Relaxed structures from a DFT study of a C vacancy near the interface of SiO2 on the polar faces of 4H-SiC (model 3)

They can include metastable forms and reference structures, such as a clean host or a free molecule. Learned potentials proposed many of the starting structures, and made any amorphous part.

A periodic cell (C90H8O62Si119, charge +1, net moment 1 μB), relaxed in HSE06:
279
Lattice="11.0972 0 0 -0.4268 11.089 0 -0.2774 0.1456 26.3739" pbc="T T T"
C 4.119 4.509 0.617
C 3.321 7.501 0.575
C 5.61 9.77 0.611
C 4.981 1.553 0.698
C 10.079 2.923 0.739
C 7.13 3.716 0.657
C 1.154 5.2 0.75
C 6.347 6.729 0.733
C 0.112 0.029 0.755
C 1.962 2.193 0.77
C 9.309 5.953 0.788
C 0.37 8.153 0.799
C 8.566 9.028 0.801
C 2.454 10.409 0.825
Si 9.802 1.141 1.343
Si 3.702 2.778 1.265
Si 8.845 4.216 1.317
Si 5.855 4.992 1.294
Si 2.873 5.752 1.274
Si 8.059 7.233 1.338
Si 5.079 8.003 1.264
Si 4.218 10.909 1.276
Si 6.671 1.998 1.353
Si 0.704 3.47 1.35
Si -0.091 6.443 1.376
Si 2.063 8.66 1.369
Si 10.283 9.435 1.424
Si 7.324 10.396 1.356
Si 1.675 0.545 1.637
C 9.758 1.28 3.241
C 6.734 2.043 3.227
C 3.737 2.78 3.176
C 0.757 3.505 3.233
C 8.865 4.241 3.207
C 5.879 4.999 3.177
C 2.903 5.749 3.174
C 8.042 7.236 3.218
C 5.045 7.979 3.162
C 7.209 10.207 3.227
C 4.199 10.906 3.189
C -0.079 6.465 3.253
C 2.069 8.678 3.253
C 10.208 9.437 3.293
C 1.642 0.552 3.421
Si 8.457 2.519 3.845
Si 5.448 3.282 3.829
Si 2.471 4.019 3.831
Si 7.596 5.493 3.827
Si 4.608 6.245 3.81
Si 6.756 8.466 3.823
Si 6.327 0.314 3.855
Si 3.372 1.062 3.893
Si 0.34 1.804 3.923
Si 10.577 4.744 3.862
Si 1.629 6.958 3.87
Si 9.75 7.707 3.88
Si 3.771 9.188 3.851
Si 8.911 10.66 3.898
Si 0.798 9.894 3.953
C 6.323 0.306 5.742
C 8.457 2.523 5.736
C 5.459 3.277 5.721
C 2.48 4.017 5.729
C 7.597 5.49 5.722
C 4.609 6.238 5.708
C 6.745 8.448 5.721
C 3.763 9.188 5.745
C 3.354 1.059 5.772
C 0.347 1.799 5.794
C 10.589 4.75 5.751
C 1.631 6.965 5.758
C 9.742 7.707 5.766
C 0.786 9.912 5.82
C 8.894 10.655 5.777
Si 6.741 2.037 6.349
Si 5.885 5.004 6.342
Si 1.636 0.564 6.409
Si 9.736 1.296 6.387
Si 3.76 2.79 6.369
Si 0.778 3.528 6.387
Si 8.881 4.256 6.354
Si 2.91 5.738 6.367
Si -0.075 6.476 6.385
Si 8.027 7.216 6.357
Si 5.039 7.954 6.359
Si 2.066 8.681 6.408
Si 10.168 9.424 6.417
Si 7.179 10.161 6.372
Si 4.195 10.906 6.383
C 6.739 2.031 8.228
C 3.752 2.785 8.247
C 8.889 4.261 8.232
C 5.881 5 8.226
C 8.032 7.216 8.241
C 5.031 7.946 8.248
C 1.626 0.565 8.298
C 9.736 1.292 8.258
C 0.781 3.526 8.271
C 2.904 5.737 8.256
C -0.07 6.487 8.272
C 2.058 8.686 8.294
C 10.167 9.43 8.303
C 7.176 10.151 8.255
C 4.182 10.902 8.261
Si 7.173 3.766 8.827
Si -0.088 0.069 8.929
Si 8.027 0.794 8.857
Si 5.021 1.548 8.867
Si 2.06 2.295 8.916
Si 10.165 3.016 8.87
Si 4.171 4.502 8.881
Si 1.201 5.252 8.906
Si 9.318 5.992 8.872
Si 6.327 6.726 8.859
Si 3.328 7.45 8.915
Si 0.351 8.207 8.942
Si 8.463 8.926 8.916
Si 5.464 9.668 8.88
Si 2.478 10.412 8.915
C 8.019 0.78 10.728
C 5.009 1.546 10.748
C 10.165 3.004 10.746
C 7.176 3.767 10.689
C 6.334 6.727 10.736
C -0.098 0.077 10.837
C 2.062 2.301 10.822
C 4.16 4.501 10.774
C 1.192 5.255 10.804
C 9.334 5.996 10.755
C 3.316 7.445 10.824
C 8.471 8.916 10.827
C 5.459 9.66 10.764
C 2.472 10.417 10.807
C 0.353 8.222 10.86
Si 6.737 2.033 11.27
Si 8.895 4.259 11.295
Si 5.889 4.998 11.293
Si 1.623 0.571 11.43
Si 9.682 1.305 11.418
Si 0.755 3.529 11.401
Si 8.039 7.169 11.425
Si 5.04 7.929 11.381
Si 7.171 10.149 11.378
Si 4.188 10.903 11.383
Si 3.777 2.79 11.461
Si 2.887 5.715 11.466
Si -0.071 6.49 11.453
Si 2.066 8.708 11.484
Si 10.164 9.449 11.506
C 6.73 2.011 13.08
C 8.921 4.269 13.115
C 5.869 5.003 13.109
C 1.622 0.604 13.313
C 9.624 1.318 13.346
C 0.724 3.534 13.282
C 5.042 7.893 13.257
C 7.155 10.123 13.256
C 4.206 10.897 13.268
C 3.811 2.796 13.443
C 2.876 5.693 13.428
C -0.05 6.502 13.374
C 8.041 7.119 13.351
C 2.095 8.737 13.421
C 10.167 9.475 13.467
Si 6.339 0.348 13.759
Si 0.254 1.811 13.827
Si 8.296 2.672 13.84
Si 4.644 6.151 13.85
Si 6.755 8.363 13.828
Si 3.375 1.036 13.909
Si 5.664 3.316 13.871
Si 10.526 4.774 13.87
Si 7.55 5.279 13.86
Si 3.87 9.174 13.95
Si 2.404 3.93 14.025
Si 1.659 7.013 14.025
Si 9.726 7.697 14
Si 8.793 10.678 13.986
Si 0.817 10.008 14.051
C 7.177 3.746 15.085
O 6.463 0.57 15.38
O 0.112 1.881 15.441
O 3.432 0.843 15.535
O 10.217 4.831 15.505
O 4.852 5.936 15.467
H 9.706 7.666 15.483
O 6.722 8.261 15.456
O 4.24 9.148 15.585
O 8.473 10.698 15.628
O 2.069 3.654 15.662
O 1.758 7.218 15.669
O 1.01 10.259 15.701
H 7.181 3.747 16.17
Si 7.116 11.094 16.431
Si 1.037 2.664 16.497
Si 5.561 8.741 16.469
Si 2.391 0.179 16.574
Si 10.519 4.877 17.083
Si 4.688 6.057 17.053
Si 1.838 6.777 17.218
O 1.721 1.466 17.325
O 6.305 9.948 17.265
O 7.893 1.175 17.49
O 0.032 3.438 17.503
O 0.56 5.898 17.497
O 3.157 5.907 17.485
O 5.219 7.531 17.488
O 5.452 4.86 17.815
O 2.677 10.531 17.817
O 9.32 5.429 18.032
O 1.792 7.849 18.437
Si 7.528 1.658 18.947
O 6.94 3.142 19.021
Si 5.645 4.099 19.212
Si 9.585 6.208 19.447
Si 2.506 10.514 19.416
O 10.483 7.572 19.469
O 6.515 0.646 19.729
O 4.395 3.167 19.66
Si 0.87 8.19 19.732
O 1.091 9.81 19.841
O 8.87 1.586 19.857
O 3.768 9.618 19.934
O 8.123 6.645 19.958
O 3.003 0.915 20.082
O 10.292 5.09 20.413
O 5.943 5.185 20.367
O 5.834 7.846 20.437
Si 3.753 2.172 20.768
Si 6.734 6.542 20.751
Si 4.712 8.86 20.995
O 1.323 7.632 21.198
Si 6.126 0.51 21.269
Si 9.05 1.635 21.422
O 4.963 1.52 21.673
O 5.525 10.086 21.734
O 2.852 3.012 21.796
O 10.082 0.542 21.938
O 9.344 3.095 21.946
Si 10.274 4.441 21.882
O 3.799 8.036 22.014
O 2.687 5.656 22.095
O 7.488 1.126 22.178
O 7.081 6.445 22.331
Si 2.428 7.241 22.311
O 0.614 4.075 22.478
Si 2.217 4.221 22.662
O 9.535 5.463 22.853
O 8.99 9.489 23.251
Si 8.155 6.005 23.44
Si 9.597 10.965 23.41
Si 7.385 1.072 23.949
O 2.046 7.588 23.878
O -0.09 11.165 24.116
O 2.637 4.185 24.233
O 8.892 0.669 24.277
O 8.627 7.236 24.339
O 6.17 0.135 24.382
Si 8.179 8.744 24.449
O 7.229 2.519 24.489
O 7.545 5.006 24.509
O 6.579 8.842 24.466
O 5.174 3.957 24.645
O 4.095 6.347 24.74
O 4.047 9.054 24.659
Si 3.872 4.78 25.13
Si 3.222 7.7 25.052
Si 5.41 9.769 25.133
Si 6.684 3.856 25.198
Si 0.881 0.424 25.597
O 1.4 1.992 25.736
O 8.705 9.399 25.802
O 1.796 10.572 25.782
H 4.737 1.687 25.977
H 9.844 3.083 26.016
H 0.821 5.349 26.026
H 6.1 6.867 26.013
H 9.077 6.122 26.074
H 0.081 8.32 26.078

A periodic cell (C90H8O62Si119), relaxed in HSE06:
279
Lattice="11.0972 0 0 -0.4268 11.089 0 -0.2774 0.1456 26.3739" pbc="T T T"
C 4.144 4.47 0.614
C 3.306 7.462 0.557
C 8.529 8.79 0.634
C 5.487 9.705 0.595
C 5.1 1.53 0.742
C 7.169 3.738 0.713
C 0.351 8.148 0.743
C 11.049 0.089 0.774
C 1.981 2.199 0.826
C 10.145 3.003 0.792
C 1.175 5.205 0.762
C 9.32 5.917 0.839
C 6.33 6.694 0.767
C 2.354 10.437 0.753
Si 7.271 10.168 1.052
O 8.079 1.025 1.215
Si 4.172 10.893 1.249
Si 3.748 2.751 1.288
Si 5.862 4.974 1.314
Si 2.893 5.729 1.264
Si 5.04 7.964 1.257
Si 2.039 8.656 1.305
Si 10.182 9.393 1.29
Si 9.788 1.326 1.434
Si 6.746 2.088 1.443
Si 0.751 3.505 1.406
Si 8.869 4.23 1.378
Si -0.087 6.441 1.374
Si 8.05 7.155 1.372
Si 1.601 0.536 1.634
C 7.197 10.169 3.093
C 3.732 2.766 3.198
C 5.866 4.979 3.205
C 2.902 5.734 3.175
C 8.022 7.196 3.243
C 5.022 7.957 3.162
C 2.047 8.672 3.209
C 10.161 9.412 3.205
C 4.163 10.891 3.169
C 9.758 1.297 3.29
C 6.718 2.051 3.281
C 0.756 3.51 3.279
C 8.862 4.232 3.259
C -0.084 6.46 3.254
C 1.617 0.541 3.419
Si 6.322 0.277 3.8
Si 2.472 4.013 3.849
Si 4.599 6.232 3.818
Si 6.743 8.457 3.791
Si 3.747 9.174 3.83
Si 8.875 10.636 3.838
Si 3.353 1.044 3.888
Si 8.446 2.521 3.9
Si 5.429 3.273 3.869
Si 10.573 4.746 3.889
Si 7.578 5.474 3.859
Si 1.625 6.953 3.853
Si 9.729 7.695 3.863
Si 0.757 9.874 3.904
Si 0.339 1.801 3.954
C 6.313 0.287 5.712
C 5.443 3.266 5.75
C 2.472 4.009 5.746
C 7.581 5.477 5.748
C 4.597 6.227 5.718
C 1.621 6.958 5.749
C 6.729 8.441 5.706
C 3.742 9.177 5.731
C 8.873 10.643 5.742
C 3.338 1.047 5.771
C 0.337 1.793 5.815
C 8.444 2.518 5.773
C 10.578 4.747 5.773
C 9.727 7.699 5.756
C 0.759 9.898 5.789
Si 5.024 7.948 6.349
Si 1.621 0.547 6.403
Si 9.722 1.279 6.387
Si 6.725 2.018 6.351
Si 3.744 2.777 6.38
Si 0.768 3.523 6.401
Si 8.869 4.252 6.376
Si 5.869 4.995 6.36
Si 2.898 5.733 6.372
Si -0.087 6.475 6.385
Si 8.011 7.211 6.352
Si 2.046 8.675 6.392
Si 10.146 9.416 6.399
Si 7.164 10.149 6.355
Si 4.183 10.892 6.367
C 6.722 2.017 8.232
C 8.876 4.255 8.248
C 5.864 4.993 8.24
C 8.018 7.211 8.239
C 5.017 7.941 8.243
C 7.163 10.144 8.245
C 1.612 0.553 8.295
C 9.722 1.279 8.259
C 3.735 2.775 8.256
C 0.767 3.52 8.283
C 2.888 5.732 8.262
C -0.084 6.483 8.274
C 2.041 8.681 8.285
C 10.15 9.424 8.292
C 4.171 10.894 8.252
Si 7.157 3.756 8.833
Si 10.995 0.059 8.927
Si 8.012 0.783 8.858
Si 5.006 1.537 8.868
Si 2.044 2.284 8.921
Si 10.15 3.006 8.876
Si 4.154 4.495 8.888
Si 1.186 5.248 8.913
Si 9.303 5.989 8.877
Si 6.313 6.721 8.861
Si 3.314 7.446 8.912
Si 0.335 8.203 8.939
Si 8.448 8.921 8.911
Si 5.452 9.661 8.875
Si 2.466 10.404 8.909
C 8.004 0.773 10.728
C 4.994 1.539 10.749
C 7.161 3.76 10.694
C 6.319 6.722 10.738
C -0.113 0.07 10.835
C 2.045 2.294 10.825
C 10.149 2.997 10.751
C 4.143 4.495 10.779
C 1.178 5.251 10.811
C 9.319 5.992 10.76
C 3.301 7.44 10.823
C 8.456 8.911 10.825
C 5.445 9.655 10.761
C 2.459 10.412 10.803
C 0.338 8.217 10.859
Si 6.722 2.026 11.272
Si 8.881 4.254 11.301
Si 5.873 4.993 11.298
Si 1.608 0.565 11.43
Si 9.667 1.298 11.421
Si 0.739 3.524 11.408
Si 8.023 7.166 11.43
Si 5.025 7.924 11.384
Si 7.156 10.144 11.381
Si 4.175 10.897 11.383
Si 3.761 2.784 11.465
Si 2.874 5.711 11.474
Si -0.086 6.486 11.461
Si 2.052 8.704 11.484
Si 10.148 9.444 11.508
C 6.715 2.008 13.079
C 8.906 4.266 13.121
C 5.853 4.999 13.113
C 1.605 0.6 13.31
C 9.609 1.314 13.344
C 0.707 3.533 13.288
C 5.028 7.89 13.258
C 7.14 10.12 13.256
C 4.193 10.895 13.265
C 3.795 2.791 13.444
C 2.865 5.689 13.437
C -0.064 6.499 13.381
C 8.025 7.116 13.355
C 2.081 8.735 13.417
C 10.15 9.472 13.465
Si 6.326 0.347 13.766
Si 0.238 1.808 13.829
Si 8.28 2.667 13.844
Si 6.739 8.362 13.835
Si 3.359 1.03 13.909
Si 5.649 3.312 13.875
Si 10.507 4.771 13.89
Si 7.534 5.274 13.867
Si 4.634 6.148 13.867
Si 3.857 9.174 13.949
Si 2.388 3.924 14.033
Si 1.647 7.012 14.031
Si 9.711 7.696 14.005
Si 0.801 10.004 14.049
Si 8.775 10.676 13.992
C 7.161 3.74 15.089
O 6.458 0.584 15.38
O 0.089 1.88 15.44
O 3.414 0.83 15.53
O 10.184 4.831 15.521
O 4.865 5.939 15.48
H 9.692 7.669 15.487
O 6.706 8.263 15.46
O 4.232 9.164 15.576
O 8.457 10.705 15.627
O 2.051 3.641 15.663
O 1.756 7.226 15.667
O 0.987 10.254 15.692
H 7.163 3.735 16.173
Si 7.112 11.126 16.45
Si 1.016 2.655 16.504
Si 5.549 8.764 16.475
Si 2.376 0.164 16.575
Si 10.499 4.876 17.108
Si 4.695 6.072 17.075
Si 1.838 6.769 17.217
O 1.702 1.451 17.315
O 6.299 9.968 17.26
O 7.906 1.208 17.486
O 0.012 3.43 17.504
O 0.566 5.882 17.472
O 3.156 5.894 17.464
O 5.19 7.563 17.49
O 2.662 10.494 17.795
O 5.479 4.92 17.865
O 9.328 5.437 18.08
O 1.794 7.836 18.429
Si 7.557 1.691 18.967
O 6.98 3.193 18.999
Si 5.684 4.125 19.254
Si 2.522 10.507 19.406
Si 9.591 6.206 19.511
O 10.498 7.565 19.48
O 6.468 0.71 19.668
O 4.415 3.196 19.652
Si 0.887 8.175 19.74
O 8.922 1.645 19.839
O 1.115 9.79 19.848
O 3.788 9.62 19.914
O 2.973 0.938 19.986
O 8.142 6.652 20.039
O 5.981 5.187 20.436
O 10.304 5.099 20.471
O 5.85 7.842 20.493
Si 3.732 2.17 20.72
Si 6.756 6.551 20.852
Si 4.755 8.919 21.006
O 1.361 7.582 21.181
Si 6.164 0.616 21.265
Si 8.949 1.646 21.445
O 4.87 1.483 21.642
O 2.776 3.012 21.705
O 5.584 10.15 21.677
O 9.775 0.38 22.025
O 7.414 1.381 21.984
O 9.482 3.061 21.995
Si 10.287 4.473 21.962
O 3.806 8.105 22.019
O 2.817 5.645 22.056
Si 2.487 7.217 22.282
O 7.102 6.48 22.437
O 0.657 4.221 22.564
Si 2.268 4.234 22.629
O 9.553 5.556 22.896
Si 8.183 6.069 23.567
Si 9.175 11.128 23.612
O 2.068 7.466 23.861
O 9.109 9.579 24.078
O -0.08 0.607 24.206
O 2.767 4.128 24.18
O 5.589 11.178 24.299
Si 7.54 0.714 24.533
O 7.668 4.853 24.484
O 8.532 7.251 24.593
O 3.971 9.005 24.627
O 5.293 3.865 24.691
O 6.54 8.76 24.667
O 7.402 2.288 24.834
O 4.171 6.291 24.755
Si 3.238 7.616 25.026
Si 3.976 4.709 25.11
Si 8.116 8.759 25.102
Si 5.322 9.752 25.093
Si 6.812 3.732 25.234
Si 0.7 0.606 25.593
O 1.592 10.684 25.731
O 1.342 2.117 25.802
O 7.501 10.882 25.824
H 4.853 1.705 26.02
H 0.832 5.316 26.04
H 6.099 6.83 26.048
H 0.076 8.255 26.019
H 9.899 3.148 26.071
H 9.054 6.073 26.125

A periodic cell (C90H8O62Si119, charge -1, net moment 1 μB), relaxed in HSE06:
279
Lattice="11.0972 0 0 -0.4268 11.089 0 -0.2774 0.1456 26.3739" pbc="T T T"
C 4.122 4.498 0.631
C 3.277 7.475 0.59
C 5.479 9.693 0.634
C 5.002 1.553 0.74
C 0.052 0.071 0.775
C 1.943 2.204 0.771
C 10.089 3.002 0.775
C 7.131 3.772 0.762
C 1.141 5.223 0.771
C 9.283 5.993 0.823
C 6.314 6.736 0.779
C 0.338 8.184 0.82
C 8.53 9.03 0.777
C 2.406 10.428 0.839
Si 7.248 10.485 1.052
Si 3.704 2.768 1.269
Si 5.849 5.003 1.334
Si 2.862 5.745 1.278
Si 5.024 7.993 1.29
Si 4.186 10.901 1.277
Si 9.751 1.238 1.372
Si 6.73 1.995 1.406
Si 0.7 3.498 1.364
Si 8.836 4.261 1.366
Si -0.111 6.473 1.387
Si 8.022 7.267 1.367
Si 2.035 8.671 1.37
Si 10.228 9.471 1.416
Si 1.628 0.561 1.637
C 7.186 10.239 3.142
C 3.718 2.79 3.194
C 5.854 5.017 3.221
C 2.887 5.756 3.192
C 8.015 7.253 3.246
C 5.013 7.982 3.192
C 4.172 10.917 3.203
C 9.748 1.319 3.279
C 6.713 2.07 3.282
C 0.746 3.526 3.256
C 8.853 4.27 3.255
C -0.098 6.486 3.271
C 2.046 8.692 3.265
C 10.178 9.46 3.295
C 1.619 0.572 3.43
Si 6.321 0.317 3.832
Si 5.429 3.294 3.848
Si 2.458 4.03 3.842
Si 4.588 6.259 3.833
Si 6.736 8.515 3.792
Si 3.352 1.071 3.894
Si 0.322 1.823 3.936
Si 8.438 2.541 3.871
Si 10.564 4.764 3.879
Si 7.572 5.516 3.85
Si 1.612 6.973 3.873
Si 9.725 7.732 3.881
Si 3.749 9.203 3.855
Si 0.769 9.912 3.946
Si 8.862 10.684 3.862
C 6.305 0.316 5.744
C 5.436 3.291 5.748
C 2.463 4.03 5.748
C 7.576 5.506 5.748
C 4.588 6.251 5.735
C 6.725 8.469 5.719
C 3.335 1.071 5.784
C 0.333 1.815 5.814
C 8.439 2.542 5.766
C 10.575 4.766 5.774
C 1.613 6.978 5.77
C 9.723 7.722 5.776
C 3.741 9.201 5.757
C 0.764 9.927 5.825
C 8.869 10.672 5.77
Si 1.619 0.577 6.411
Si 9.717 1.307 6.387
Si 6.721 2.046 6.35
Si 3.741 2.801 6.378
Si 0.762 3.541 6.397
Si 8.863 4.273 6.366
Si 5.864 5.016 6.355
Si 2.891 5.751 6.376
Si -0.094 6.493 6.39
Si 8.005 7.237 6.355
Si 5.022 7.971 6.358
Si 2.045 8.696 6.408
Si 10.144 9.443 6.409
Si 7.159 10.177 6.365
Si 4.179 10.919 6.38
C 6.72 2.039 8.239
C 8.873 4.273 8.249
C 5.863 5.011 8.244
C 8.014 7.23 8.248
C 1.61 0.574 8.309
C 9.719 1.301 8.267
C 3.733 2.794 8.262
C 0.764 3.537 8.287
C 2.885 5.748 8.271
C -0.087 6.5 8.283
C 5.015 7.959 8.256
C 2.039 8.697 8.302
C 10.149 9.442 8.306
C 7.16 10.162 8.26
C 4.165 10.913 8.269
Si 7.156 3.774 8.833
Si 10.992 0.079 8.931
Si 8.01 0.803 8.86
Si 5.004 1.557 8.872
Si 2.042 2.304 8.924
Si 10.148 3.025 8.876
Si 4.153 4.511 8.888
Si 1.182 5.263 8.914
Si 9.3 6.005 8.876
Si 6.311 6.737 8.862
Si 3.311 7.462 8.917
Si 0.333 8.219 8.944
Si 8.445 8.939 8.915
Si 5.449 9.68 8.88
Si 2.462 10.422 8.918
C 8.003 0.786 10.735
C 7.161 3.771 10.697
C 6.319 6.735 10.742
C -0.113 0.084 10.844
C 4.993 1.552 10.758
C 2.045 2.307 10.833
C 10.149 3.01 10.755
C 4.143 4.507 10.783
C 1.175 5.261 10.815
C 9.319 6.003 10.763
C 3.3 7.451 10.83
C 8.457 8.923 10.832
C 5.443 9.668 10.768
C 2.457 10.424 10.814
C 0.338 8.229 10.867
Si 6.722 2.038 11.277
Si 8.88 4.265 11.3
Si 5.874 5.004 11.295
Si 1.608 0.577 11.436
Si 9.666 1.31 11.424
Si 0.738 3.535 11.409
Si 8.024 7.177 11.428
Si 5.024 7.937 11.382
Si 7.155 10.155 11.38
Si 4.173 10.908 11.39
Si 3.761 2.796 11.468
Si 2.871 5.721 11.47
Si -0.087 6.497 11.46
Si 2.052 8.715 11.489
Si 10.15 9.455 11.509
C 6.715 2.012 13.087
C 8.907 4.273 13.121
C 5.856 5.005 13.11
C 1.608 0.608 13.319
C 0.707 3.538 13.291
C 5.028 7.897 13.255
C 7.141 10.124 13.256
C 4.193 10.899 13.276
C 9.609 1.32 13.352
C 2.862 5.694 13.43
C -0.063 6.506 13.383
C 8.028 7.122 13.352
C 2.083 8.741 13.427
C 3.797 2.798 13.452
C 10.155 9.478 13.468
Si 6.328 0.349 13.768
Si 0.239 1.813 13.834
Si 8.281 2.675 13.846
Si 4.631 6.155 13.846
Si 6.742 8.365 13.829
Si 3.362 1.037 13.919
Si 5.651 3.32 13.877
Si 10.509 4.777 13.883
Si 7.536 5.282 13.864
Si 2.389 3.93 14.034
Si 1.649 7.015 14.032
Si 9.713 7.702 14.004
Si 3.859 9.175 13.958
Si 8.778 10.676 13.988
Si 0.804 10.011 14.058
C 7.164 3.75 15.089
O 6.46 0.564 15.385
O 0.097 1.877 15.446
O 3.419 0.837 15.541
O 10.193 4.834 15.513
O 4.845 5.946 15.455
H 9.691 7.674 15.487
O 6.712 8.246 15.453
O 4.237 9.138 15.59
O 8.462 10.674 15.622
O 2.051 3.646 15.667
O 1.766 7.216 15.671
O 0.996 10.26 15.704
H 7.167 3.744 16.173
Si 7.116 11.092 16.444
Si 1.018 2.657 16.509
Si 5.558 8.728 16.478
Si 2.384 0.169 16.59
Si 4.702 6.032 17.049
Si 10.503 4.879 17.097
Si 1.851 6.759 17.22
O 1.708 1.458 17.327
O 6.305 9.935 17.26
O 7.927 1.172 17.467
O 0.006 3.432 17.501
O 0.577 5.874 17.475
O 3.169 5.882 17.472
O 5.228 7.508 17.487
O 5.471 4.807 17.743
O 2.674 10.504 17.809
O 9.322 5.466 18.04
O 1.806 7.827 18.43
Si 7.605 1.641 18.958
O 7.017 3.145 18.968
Si 5.69 4.047 19.151
Si 2.567 10.478 19.425
Si 9.617 6.207 19.481
O 10.503 7.583 19.469
O 4.442 3.11 19.579
O 6.529 0.658 19.671
Si 0.905 8.161 19.748
O 8.993 1.591 19.785
O 3.836 9.572 19.891
O 1.156 9.77 19.868
O 8.165 6.605 20.046
O 3.04 0.886 20.052
O 5.927 5.178 20.267
O 10.405 5.091 20.367
O 5.881 7.811 20.533
Si 3.823 2.136 20.731
Si 6.741 6.467 20.789
Si 4.781 8.898 21.023
O 1.37 7.546 21.18
Si 6.27 0.582 21.285
Si 9.063 1.601 21.398
O 5.001 1.506 21.64
O 2.896 3.013 21.712
O 5.6 10.128 21.697
Si 10.377 4.429 21.844
O 9.55 3.051 21.87
O 10.046 0.458 21.959
O 7.569 1.271 21.952
O 3.803 8.113 22.027
O 2.866 5.649 22.071
Si 2.496 7.212 22.301
O 7.026 6.181 22.355
O 0.73 4.182 22.477
Si 2.337 4.222 22.624
O 9.585 5.479 22.756
O 8.932 9.368 23.267
Si 8.168 5.794 23.426
Si 9.478 10.892 23.432
O 2.04 7.473 23.863
O -0.179 11.098 24.141
O 2.776 4.124 24.188
O 8.821 0.566 24.319
O 7.785 4.592 24.404
O 8.444 7.061 24.352
Si 8.103 8.612 24.446
O 5.643 11.128 24.467
O 6.505 8.733 24.552
O 3.952 8.988 24.64
O 5.31 3.962 24.692
O 4.125 6.316 24.771
O 7.213 2.191 25.128
Si 3.966 4.736 25.136
Si 3.19 7.629 25.062
Si 7.454 0.601 25.219
Si 5.305 9.693 25.154
Si 6.786 3.705 25.311
Si 0.803 0.43 25.592
O 1.348 2.002 25.741
O 8.752 9.189 25.791
O 1.733 10.592 25.802
H 4.774 1.686 26.019
H 0.809 5.362 26.047
H 9.83 3.157 26.052
H 9.037 6.145 26.107
H 6.068 6.872 26.059
H 0.048 8.344 26.098
